Computed values

1. interstitial hydrogen in amorphous indium gallium zinc oxide (In:Ga:Zn = 1:2:1), 171-atom sample no. 3: HSE06 + transition-state theory with r2SCAN prefactors (remark: a learned potential made the glass; the activation energy is too high, to judge by measurements) log10 diffusion coefficient (cm²/s) of the defect with charge +1 at T = 100 °C -17.6, log10 diffusion coefficient (cm²/s) of the defect with charge +1 at T = 200 °C -14.1, log10 diffusion coefficient (cm²/s) of the defect with charge +1 at T = 300 °C -11.8
2. interstitial hydrogen in amorphous indium tin zinc oxide (In:Sn:Zn = 1:1:1), 150-atom sample no. 4: DD-PBE0 + transition-state theory with r2SCAN prefactors (remark: a learned potential made the glass; the activation energy is too high, to judge by measurements on In-Ga-Zn oxides) log10 diffusion coefficient (cm²/s) of the defect with charge +1 at T = 100 °C -18.9, log10 diffusion coefficient (cm²/s) of the defect with charge +1 at T = 200 °C -15.1, log10 diffusion coefficient (cm²/s) of the defect with charge +1 at T = 300 °C -12.7, log10 diffusion coefficient (cm²/s) of the defect with charge +1 at T = 400 °C -11.0
3. interstitial hydrogen in amorphous indium tin oxide (In:Sn = 5:1), 155-atom sample no. 1: DD-PBE0 + transition-state theory with r2SCAN prefactors (remark: a learned potential made the glass; the activation energy is too high, to judge by measurements on In-Ga-Zn oxides) log10 diffusion coefficient (cm²/s) of the defect with charge +1 at T = 100 °C -19.3, log10 diffusion coefficient (cm²/s) of the defect with charge +1 at T = 200 °C -15.8, log10 diffusion coefficient (cm²/s) of the defect with charge +1 at T = 300 °C -13.4, log10 diffusion coefficient (cm²/s) of the defect with charge +1 at T = 400 °C -11.7
4. interstitial hydrogen in amorphous indium silicon oxide (In:Si = 5:1), 155-atom sample no. 1: HISS + transition-state theory with r2SCAN prefactors (remark: a learned potential made the glass; the activation energy is too high, to judge by measurements on In-Ga-Zn oxides) log10 diffusion coefficient (cm²/s) of the defect with charge +1 at T = 100 °C -17.8, log10 diffusion coefficient (cm²/s) of the defect with charge +1 at T = 200 °C -14.2, log10 diffusion coefficient (cm²/s) of the defect with charge +1 at T = 300 °C -11.9, log10 diffusion coefficient (cm²/s) of the defect with charge +1 at T = 400 °C -10.3
5. interstitial H in amorphous In-Ga-Zn oxide (In:Ga:Zn = 5:1:6), 162-atom sample no. 6: DD-PBE0 + transition-state theory with r2SCAN prefactors (remark: a learned potential made the glass; the activation energy is too high, to judge by measurements) log10 diffusion coefficient (cm²/s) of the defect with charge +1 at T = 100 °C -13.8, log10 diffusion coefficient (cm²/s) of the defect with charge +1 at T = 200 °C -11.3, log10 diffusion coefficient (cm²/s) of the defect with charge +1 at T = 300 °C -9.7, log10 diffusion coefficient (cm²/s) of the defect with charge +1 at T = 400 °C -8.7
6. oxygen vacancy in amorphous In–Ga–O (In:Ga = 1:5), 180-atom sample no. 3: HISS + transition-state theory with r2SCAN prefactors (remark: a learned potential made the glass; not checked against measurements; corrected for the glass's own relaxation) log10 diffusion coefficient (cm²/s) of the defect with charge +2 at T = 100 °C -26.7, log10 diffusion coefficient (cm²/s) of the defect with charge +2 at T = 200 °C -21.2, log10 diffusion coefficient (cm²/s) of the defect with charge +2 at T = 300 °C -17.6, log10 diffusion coefficient (cm²/s) of the defect with charge +2 at T = 400 °C -15.2
7. interstitial hydrogen in amorphous indium gallium oxide (In:Ga = 1:1), 180-atom sample no. 4: HSE06 (relaxed in HSE06) + transition-state theory with r2SCAN prefactors (remark: a learned potential made the glass; the activation energy is too high, to judge by measurements) log10 D (cm²/s) at 100 °C, EF at the CBM, with trapping in charge state -1 -17.9, log10 D (cm²/s) at 200 °C, EF at the CBM, with trapping in charge state -1 -14.4
8. vacant O site in amorphous InGaZnO4 (3 K/ps quench), 168-atom sample no. 1: DD-PBE0 + transition-state theory with r2SCAN prefactors (remark: a learned potential made the glass; not checked against measurements) log10 diffusion coefficient (cm²/s) of the defect with charge +2 at T = 100 °C -21.7